First-principles data

compound & case & method & remark & result \\
\hline
isolated neutral Co–Co atom pair & lowest electronic state found, relative to the separate atoms & scalar-relativistic CCSD(T) & not checked against measurements & E$_{int}$ at R = 1.2 Å 22.39 eV; E$_{int}$ at R = 1.3 Å 13.00 eV; E$_{int}$ at R = 1.4 Å 7.667 eV; E$_{int}$ at R = 1.5 Å 4.022 eV; E$_{int}$ at R = 1.6 Å 1.869 eV; E$_{int}$ at R = 1.8 Å 0.037 eV \\
free pair of neutral hydrogen and boron atoms & lowest electronic state found, relative to the separate atoms & scalar-relativistic Hartree-Fock & not checked against measurements & E$_{int}$ at R = 0.05 Å 1126.6 eV; E$_{int}$ at R = 0.07 Å 734.2 eV; E$_{int}$ at R = 0.1 Å 453.7 eV; E$_{int}$ at R = 0.125 Å 330.9 eV; E$_{int}$ at R = 0.15 Å 253.6 eV; E$_{int}$ at R = 0.2 Å 163.8 eV \\
free pair of neutral carbon and chlorine atoms & lowest electronic state found, relative to the separate atoms & scalar-relativistic MP2 & not checked against measurements & E$_{int}$ at R = 0.35 Å 734.0 eV; E$_{int}$ at R = 0.4 Å 523.3 eV; E$_{int}$ at R = 0.45 Å 385.0 eV; E$_{int}$ at R = 0.5 Å 292.0 eV; E$_{int}$ at R = 0.6 Å 180.7 eV; E$_{int}$ at R = 0.7 Å 114.6 eV \\
an isolated pair of neutral Mo and Cd atoms & lowest electronic state found, relative to the separate atoms & scalar-relativistic r2SCAN & not checked against measurements & E$_{int}$ at R = 0.35 Å 8080.4 eV; E$_{int}$ at R = 0.4 Å 5550.1 eV; E$_{int}$ at R = 0.45 Å 3947.1 eV; E$_{int}$ at R = 0.5 Å 2907.5 eV; E$_{int}$ at R = 0.6 Å 1671.6 eV; E$_{int}$ at R = 0.7 Å 982.5 eV \\